Formula, System, Theory, Remark, Adsorption energy of the reactant before it reacts (negative values mean binding) [eV], "Reaction energy ΔE, separated reactants → product [eV]"
clean Si(111) 2×2 surface with Si adatoms, "reaction Si2Cl6(g) → Si2Cl5* + Cl* (dissociative adsorption; Si2Cl5 goes to the Si rest atom and Cl to the Si adatom) at an adatom and the nearest rest atom (bare Si and bare Si), lateral cell area of 1.54 nm²", rev-vdW-DF2//r2SCAN+rVV10, not checked against measurements, -0.52, -2.31